Calculated properties

Crystal & Symmetry & Functional & CIELAB lightness L* & CIELAB a* & Colour coordinate b* & CIE 1976 a,b chroma \\
\hline
Ag2AuSb & No. 123 & r²SCAN & 85 & 0.00 & 4 & 4 \\